DFT results

r²SCAN-D4//ωB97X-D3(BJ) run on gas-phase dissociative ionization e⁻ + InCl2(NHtBu) → InCl(NHtBu) + Cl⁺ + 2 e⁻ (remark: not checked against measurements) finished: thermochemical threshold E_th(0 K) = 16.78 eV
r²SCAN-D4//ωB97X-D3(BJ) run on gas-phase ion-pair formation e⁻ + Hdmap → CH3CH(CH2)OH⁺ (rearranged) + NMe2⁻ + e⁻, parent molecule: 1-dimethylamino-2-propanol (remark: not checked against measurements) finished: thermochemical threshold E_th(0 K) = 8.43 eV
PBE0-D3(BJ)//ωB97X-D3(BJ) run on gas-phase DEA pathway from WCl4(OH) to the fragment anion OH⁻ and its neutral counterpart WCl4 (remark: not checked against measurements) finished: thermochemical threshold E_th(0 K) = 1.88 eV
CCSD(T)//ωB97X-D3(BJ) run on the gas-phase dissociative electron attachment e⁻ + COCl2 → CCl2⁻ + O (remark: not checked against measurements) finished: thermochemical threshold E_th(0 K) = 5.53 eV